{"compound": "Sn4Ni", "space_group": "No. 152", "method": "PET-OMat-S (machine-learned potential)", "modulus of rigidity (Hill average) [GPa]": 21.16, "aggregate Young's modulus Y (VRH) [GPa]": 56.54, "elastic modulus C11 [GPa]": 81.21, "elastic modulus C12 [GPa]": 45.21, "elastic modulus C13 [GPa]": 41.79, "elastic modulus C33 [GPa]": 99.52}